Calculated properties

Formula, Space group, System, Theory, Result
Os3Hf2Si, P6_3/mmc, element: Si, DFT-r2SCAN, surface energy of the lowest termination of the easiest face 2.34 J/m²; work function of the lowest termination of the easiest face 4.09 eV; share of Si in the easiest face as seen from above 33 %
Ba3Ta3O10, C2/m, -, DFT-r2SCAN, surface energy of the lowest termination of the easiest face 0.36 J/m²
Nb5Ba2O9, P4/mmm, -, DFT-r2SCAN, surface energy of the lowest termination of the easiest face 1.00 J/m²
Zr4SiC2, Cmcm, -, DFT-r2SCAN, surface energy of the lowest termination of the easiest face 1.95 J/m²; work function of the lowest termination of the easiest face 3.62 eV
ThYLa2N4, R-3m, -, DFT-r2SCAN, surface energy of the lowest termination of the easiest face 0.87 J/m²; work function of the lowest termination of the easiest face 1.52 eV
AlLa4N3, I4mm, -, DFT-r2SCAN, surface energy of the lowest termination of the easiest face 0.77 J/m²; work function of the lowest termination of the easiest face 2.18 eV
C15 CaIr2, Fd-3m, -, DFT-r2SCAN, surface energy of the lowest termination of the easiest face 1.17 J/m²; work function of the lowest termination of the easiest face 1.89 eV
Hf3CaN4, Cmmm, -, DFT-r2SCAN, surface energy of the lowest termination of the easiest face 0.97 J/m²; work function of the lowest termination of the easiest face 1.35 eV
Pt3BaSb2, P-3m1, -, DFT-r2SCAN, surface energy of the lowest termination of the easiest face 0.57 J/m²; work function of the lowest termination of the easiest face 4.48 eV
Hf2MgON2, P4/nmm, -, DFT-r2SCAN, surface energy of the lowest termination of the easiest face 1.19 J/m²; work function of the lowest termination of the easiest face 3.84 eV
Au38Y18Cs, P4/mmm, -, DFT-r2SCAN, surface energy of the lowest termination of the easiest face 0.08 J/m²; work function of the lowest termination of the easiest face 1.29 eV
Al8NbMo3N16H8, Pmm2, -, DFT-r2SCAN, surface energy of the lowest termination of the easiest face 0.29 J/m²